C12H11NO2S (P-1) / r2SCAN+rVV10 / average Bader volume of C 10.0 Å^3 / average Bader volume of H 6.5 Å^3 / average Bader volume of O 13.3 Å^3 / average Bader volume of N 23.5 Å^3 / average Bader volume of S 25.9 Å^3
FeAu5 (C2/m) / r2SCAN with spin–orbit coupling / MAE density 0.45 MJ/m³ / magnetocrystalline anisotropy (MCA) 0.28 meV per magnetic atom